Simulation summary

According to r2SCAN, a native O interstitial (O_{i}) in ordered Hf0.5Zr0.5O2 (space group Pc) (total spin moment of 0 μB in the +2 charge state and 1 μB in the +1 charge state, with a metastable structure in the +1 charge state) (remark: one charge is never the lowest (negative U); such values missed their lab check) has an effective phonon energy ħΩ in charge state +2, along the +2/+1 configuration coordinate of 63 meV, a Franck–Condon energy E_FC in final charge state +1, from the ground-state geometry of initial charge state +2 of 3.42 eV, a S (q = +1, from the q = +2 geometry) of 110 and an effective phonon energy ħΩ in charge state +1, along the +2/+1 configuration coordinate of 31 meV.